monoclinic hafnia, Sn–H defect pair (Sn_Hf–H_i), charge state -1, C1 symmetry; RPBE at r²SCAN's lattice; average H–Hf bond length over 2 bonds to the defect H 2.027 Å